Simulation summary

PET-OMAD-S+D3(BJ) (machine-learned potential) gives rhombohedral alite (Ca3SiO5) (-1.2% biaxial strain in the (10-10) plane) (remark: without LO-TO splitting) a top zone-centre optical mode of 975 1/cm.
PET-OMAD-S (machine-learned potential) gives ordered PbZnSe1.5Te0.5 in Pm a V/N of 28.0 Å3/atom.